Q: What does r²SCAN+rVV10 give for Ni(001) on TiO2(100) (rutile structure)?
A: The interface distance d_int is 1.46 Å.

Task: estimate the r²SCAN result for Ni_Ti at the C49-TiSi₂(021)/Si(110) interface (1.19×10¹⁴ per cm²) (remark: another sort of site lies lower; a nearly equal site gives another shift; the contact is strongly strained; an idealized interface; this method failed its lab check).
Answer: segregation energy E_seg referenced to C49-TiSi₂ bulk (negative = favors interface) -1.23 eV

Task: estimate the dielectric-dependent PBE0 result for the a-Be₀.₉Ta₀.₁O₁.₁₅/4H-SiC heterojunction (remark: a learned potential made the glass).
Answer: calculated Eg,ins 7.584 eV

Q: What does r²SCAN with HSE06 band edges give for AlN(0001̄) covered by GdSi₂ (remark: this method failed its lab check; 4f levels left out)?
A: The n-type barrier height is 3.21 eV and the p-type barrier height is 2.40 eV.